Calculated properties

neutral Cd atom interacting with a neutral Ta atom in vacuum, lowest potential curve found, separated-atom asymptote set to zero; scalar-relativistic MP2 (remark: not checked against measurements; lacks spin-orbit coupling, which matters here); interaction energy (1.8 Å apart) 9.376 eV; interaction energy (2 Å apart) 4.180 eV; interaction energy (2.2 Å apart) 1.738 eV; interaction energy (2.4 Å apart) 0.621 eV; interaction energy (2.6 Å apart) 0.180 eV; interaction energy (2.8 Å apart) -0.020 eV
neutral Ge atom interacting with a neutral Rh atom in vacuum, lowest potential curve found, separated-atom asymptote set to zero; scalar-relativistic Hartree-Fock (remark: not checked against measurements); interaction energy (1.3 Å apart) 39.90 eV; interaction energy (1.4 Å apart) 24.66 eV; interaction energy (1.5 Å apart) 15.15 eV; interaction energy (1.6 Å apart) 9.225 eV; interaction energy (1.8 Å apart) 3.193 eV; interaction energy (2 Å apart) 0.815 eV